First-principles data

[r²SCAN on HSE06 geometries] wurtzite GaN (P63mc), Pt on Ga's site, charge -1, spin 1, about C3v symmetry, nucleus: Ga with 4 N at 1.90 to 1.96 Å, 3.03 Å from the atom with the most spin, mean of 3 alike: quadrupole coupling eQVzz/h of ⁶⁹Ga = -11.9 MHz, net spin on the atom (in its Voronoi cell) = 0.009 electrons